DFT results

Calculations on the etch step (*O)3SiF + HF(g) + HF(g) → (*O)2SiF2 + *OH + HF(g) (HF breaking the Si-O back bond, with a second HF as the proton's relay) on (101) face of α-cristobalite SiO2 carrying 4.9 NH2 per nm² (supercell cross-section 1.63 nm²) with RPBE//r2SCAN+rVV10 (remark: not checked against measurements; a better way to the gas may need less; the surface is metastable, as it has a lower form) yield a desorption energy of the gaseous product of 0.33 eV.